Simulation summary

compound  symmetry  case  theory  remark  CBM depth below vacuum [eV]
scandium bromide (ScBr$_{3}$)  #148  atomically thin sheet, 1L  r²SCAN+D3(BJ)  -  4.13
SrSiO3  Pna21  (010) surface, 5.6 Å film  HLE17  -  1.80
VOBr2  Immm  sheet, 2 layers  r²SCAN+D3(BJ)  -  6.42
rubidium calcium chloride RbCa$_{2}$Cl$_{5}$  #71  (100) slab, 10.5 Å thick layer  HSE12  -  1.63
antimony telluride (Sb$_{2}$Te$_{3}$)  #43  (110) slab, 9.5 Å thick layer  HSE12  -  3.83
hafnium zirconium vanadium sulfide HfZrVS$_{6}$  #8  atomically thin sheet, 1L  HSEsol  -  5.78
BaCaSi  Pnma  (100) surface, 12.7 Å film  hybrid DFT (HSE06)  -  3.64
LuScS$_{2}$Br$_{2}$  -  atomically thin sheet  DFT (r2SCAN)  doubtful  4.44
yttrium scandium copper oxide YScCu$_{2}$O$_{4}$  #164  (11$\bar{2}$0) slab, 5.0 Å thick layer  optPBE-vdW  -  2.45
NaSrBi intermetallic  #189  (10$\bar{1}$0) slab, 14.4 Å thick layer  DFT-PBEsol  -  2.72
CdInPSe  #160  (11$\bar{2}$0) slab, 4.2 Å thick layer  DFT (r2SCAN)  -  3.58
indium gallium aluminum phosphide InGaAlP$_{3}$  #9  (010) slab, 11.9 Å thick layer  DFT (LDA)  -  4.29
Sc$_{4}$C$_{2}$SSe  #187  (11$\bar{2}$0) slab, 8.6 Å thick layer  HISS+SOC  doubtful: this k-mesh is coarse for a metal  3.54
BaMgO2  P4/nmm  (100) surface, 5.9 Å film  r²SCAN+D4  -  1.14
In$_{3}$Al$_{2}$N$_{2}$P$_{3}$  #160  (11$\bar{2}$0) slab, 3.8 Å thick layer  HSE12  -  3.30
indium gallium phosphide In$_{3}$GaP$_{4}$  #121  (100) slab, 14.4 Å thick layer  DFT-PBEsol  -  4.12